Calculated properties

| Compound | Space group | System | Theory | Remark | Calculated band-gap energy [eV] | expt. |
|---|---|---|---|---|---|---|
| FePd<sub>2</sub>Cu | I4/mmm | (100)-oriented surface, 7.8 Å slab | r2SCAN meta-GGA | - | 0.00 | - |
| AgAlSe2 | P42/m | - | HSEsol | - | 3.51 | AgAlSe2 (chalcopyrite, I-42d): band gap = 2.55 eV |
| MnP-type NiSi | Pnma | (001)-oriented surface, 11.0 Å slab | DFT (PBEsol) | - | 0.00 | bulk NiSi (Pnma): band gap = 0 eV (metallic, no gap) |
| Sr2Ag | - | (101) film, about 10 Å thick | optB88-vdW | - | 0.00 | - |
| Sc<sub>4</sub>RhGa<sub>3</sub> | P4/mmm | (110)-oriented surface, 7.0 Å slab | HSE06 hybrid DFT | - | 0.00 | - |
| ordered AlSb<sub>0.375</sub>P<sub>0.625</sub> | C2 | - | r2SCAN+rVV10 | - | 0.97 | - |
| BaPbCl<sub>4</sub> | P4/mmm | (101)-oriented surface, 16.3 Å slab | HSE06 hybrid DFT | - | 4.28 | - |
| RuPtP | - | (110)-cut slab, t ≈ 8 Å, outermost Pt atoms replaced with Ni | r2SCAN meta-GGA | - | 0.00 | - |
| AuGeP<sub>2</sub> | I-42d | (110)-oriented surface, 9.8 Å slab | r2SCAN meta-GGA | - | 0.00 | - |
| Ni<sub>2</sub>ZnSnPb<sub>3</sub> | Cm | - | r2SCAN meta-GGA | - | 0.00 | - |
| YGe | I4<sub>1</sub>/amd | (001)-oriented surface, 10.6 Å slab | HSE06 hybrid DFT | - | 0.00 | bulk YGe (Cmcm): band gap = 0 eV (metallic, no gap) |
| La<sub>2</sub>AsSe | I4<sub>1</sub>/amd | (001)-oriented surface, 12.1 Å slab | HSE06 hybrid DFT | - | 0.00 | - |
| Ca<sub>2</sub>MgS<sub>3</sub> | P-3m1 | (11-20)-oriented surface, 9.7 Å slab | HSE06 hybrid DFT | - | 3.03 | - |
| Y<sub>2</sub>Mg<sub>3</sub>SiGe | P-1 | - | HSE06 hybrid DFT | - | 0.00 | - |
| Sc2SbS | Pnma | (100) surface, 9.9 Å film | r2SCAN meta-GGA | - | 0.00 | - |
| Ni<sub>2</sub>AgCu<sub>3</sub> | P4/mmm | - | DFT (PBEsol) | - | 0.00 | - |
| ScAgTe<sub>2</sub>O<sub>8</sub> | Cmmm | - | HSEsol | - | 0.77 | - |
| TiTaAl | - | (10-10)-cut slab, t ≈ 8 Å, outermost Al atoms replaced with Ga | HSE06 hybrid DFT | - | 0.00 | - |
| Pd<sub>4</sub>Ni<sub>2</sub>Si<sub>7</sub>Ge | Cm | - | DFT (PBEsol) | - | 0.00 | - |
| Sr<sub>2</sub>Pt<sub>2</sub>Al<sub>3</sub> | C2/m | (001)-oriented surface, 6.5 Å slab | r2SCAN+SOC | - | 0.00 | - |
| FrGaS<sub>2</sub> | C2/c | - | TASK | - | 4.68 | - |
| Pb<sub>3</sub>SnSe<sub>4</sub> | - | (110)-cut slab, ~12 Å thick ({100} of the parent cubic lattice), outermost Sn replaced by Ge | HISS | - | 1.47 | - |
| TiPt2Cu | P4/mmm | (110) surface, 9.1 Å film | TM | - | 0.00 | - |
| RuAsSe | P2<sub>1</sub> | (100)-oriented surface, 11.2 Å slab | DFT (PBEsol) | doubtful: the gap is so narrow that the bands may be crossed or inverted | 0.11 | - |
| PtNi<sub>4</sub> | I4/m | (110)-oriented surface, 4.0 Å slab | HSE06 hybrid DFT | - | 0.00 | - |
| Ba<sub>2</sub>Ca<sub>2</sub>Cd<sub>2</sub>AsPBi<sub>2</sub> | Cm | - | r2SCAN0 | - | 1.67 | - |
| Mn5Si | P-62m | (10-10) surface, 14.7 Å film | DFT (PBEsol) | doubtful | 0.00 | - |
| Y2Ag2Mg3 | C2/m | - | HSE06 hybrid DFT | - | 0.00 | - |
| ZrCoNiSn | F-43m | (110)-oriented surface, 4.4 Å slab | DFT-LDA | - | 0.00 | - |
| WPt<sub>5</sub>Cu<sub>4</sub> | P4/mmm | (110)-oriented surface, 3.9 Å slab | HISS | - | 0.00 | - |
| Mg<sub>8</sub>TaNb<sub>3</sub>O<sub>18</sub> | P3 | - | HSE06 hybrid DFT | - | 5.45 | - |
| Ag2ClBr | Fmm2 | (100) surface, 16.8 Å film | N12-SX | - | 2.68 | - |